{"formula": "bare copper(111)", "case": "(dimethylamino)dimethyl(3,3,3-trifluoropropyl)silane adsorbed, in-plane cell area 0.88 nm²", "xc": "r2SCAN+rVV10", "remark": "crowded by its periodic images", "molecular adsorption energy (negative if bound) [eV]": -1.13}